formula; symmetry; case; method; remark; result; lab value
CsSb (cesium monoantimonide); P2₁/c; -; r2SCAN; -; "calculated density 4.406 g/cm³; ⟨dNN⟩ 3.356 Å; a-axis length 7.746 Å; b-axis length 7.418 Å; lattice parameter c 14.52 Å; angle between the a and c axes of the conventional cell 113.1 °"; CsSb (P212121): density = 4.58 g/cm³ (X-ray)
Co₂NiCu; P2₁/m; +1.5% uniaxial strain along [100]; HSE06; -; calculated band gap Eg 0.0 eV; -
rock-salt titanium carbide; -; -0.5% uniaxial strain along [110]; TM; -; "DOS within ~0.2 eV of EF 0.143 states/eV per atom; strain energy per atom 0.429 meV atom⁻¹; uniaxial stress (tension positive) -1.844 GPa"; -
KAg₂AsO₄; I222; -; r2SCAN; -; frequency of the lowest Γ-point optical mode (negative values denote imaginary frequencies) 57.25 1/cm; -
Hg8S6TeSe; Pm; -; PBEsol; -; V/N 27 Å³ per atom; -
Ag₂Al; Cmmm; -; rMS-RPBEl; -; DOS within ~0.2 eV of EF 0.255 states/eV per atom; -
Sr₂MnNbO₆; Fm3̄m; started as I4/mmm; LAK; doubtful: it includes the strain energy of another functional's geometry; formation energy per atom -2.9 eV atom⁻¹; -
BaTa7O9; P4/mmm; -; PET-OMAD-S (machine-learned potential); without LO-TO splitting; ω_max(Γ) 579 1/cm; -